DFT results

Li2CdSnS4 (C2/m), (100) surface | HSE06, as a correction to r2SCAN+rVV10 (remark: about 0.7 eV more on a face of like energy) | IP (HSE06, most stable facet) 6.31 eV | HSE06 electron affinity 3.74 eV